product complex of the gas-phase abstraction Al(CH3CH(CH3)O)(CH3)2 + O → Al(CH3CH(CH2)O)(CH3)2 + OH, 2S+1 = 3 | ωB97M-V//ωB97X-D3(BJ) (remark: not checked against measurements) | H(298 K) − ΣH(free reactants, 298 K): -214.2 kJ mol⁻¹
reactant complex of the gas-phase abstraction Hf(N(CH3)2)3Cp + H → Hf(CH3NCH2)(N(CH3)2)2Cp + H2, multiplicity: doublet | ωB97M-V//ωB97X-D3(BJ) (remark: not checked against measurements) | H(298 K) − ΣH(free reactants, 298 K): -33.3 kJ mol⁻¹
the reactant complex of the gas-phase protolysis Nb(OH)3Cl2 + H2O → Nb(OH)4Cl + HCl, singlet | PBE0-D3(BJ)//ωB97X-D3(BJ) (remark: not checked against measurements) | H(298 K) − ΣH(free reactants, 298 K): -52.8 kJ mol⁻¹
prereactive complex in the gas-phase abstraction reaction of TaCl5 with GeH3 forming TaCl4 and GeH3Cl, multiplicity: doublet | r²SCAN-D4//ωB97X-D3(BJ) (remark: not checked against measurements; strong spin-orbit coupling is left out) | H(298 K) − ΣH(free reactants, 298 K): -31.1 kJ mol⁻¹
reactant complex of the gas-phase abstraction Ir(Me-amd)(CO)2 + H → Ir(CH3NC(CH3)NCH2)(CO)2 + H2, doublet; Me-amd: N,N'-dimethylacetamidinate | PBE0-D3(BJ)//ωB97X-D3(BJ) (remark: not checked against measurements) | H(298 K) − ΣH(free reactants, 298 K): -137.4 kJ mol⁻¹
reactant complex of the gas-phase silylation Hf(N(CH3)2)3Cp + SiH4 → Hf(N(CH3)2)2(SiH3)Cp + HN(CH3)2, total electron spin 0 | PW6B95-D3(BJ)//ωB97X-D3(BJ) (remark: not checked against measurements) | H(298 K) − ΣH(free reactants, 298 K): -7.3 kJ mol⁻¹
initial complex of HfF4 with SiH(CH3)3 on the gas-phase ligand-exchange pathway to HfHF3 + SiF(CH3)3, total electron spin 0 | PW6B95-D3(BJ)//ωB97X-D3(BJ) (remark: not checked against measurements) | H(298 K) − ΣH(free reactants, 298 K): -34.3 kJ mol⁻¹
product complex (PC) for AlHF2 + H2 → AlH2F + HF (protolysis, gas phase), total electron spin 0 | r²SCAN-D4//ωB97X-D3(BJ) (remark: not checked against measurements) | H(298 K) − ΣH(free reactants, 298 K): 126.4 kJ mol⁻¹